First-principles data

SnLiP in P4/nmm, No. 129 / r²SCAN / near-Fermi-level density of states (DOS, window half-width ≈ 0.2 eV): 0.428 states/eV per atom
AlNaSi in P4/nmm, No. 129, under 2 GPa pressure / DFT-LDA / near-Fermi-level density of states (DOS, window half-width ≈ 0.2 eV): 0.156 states/eV per atom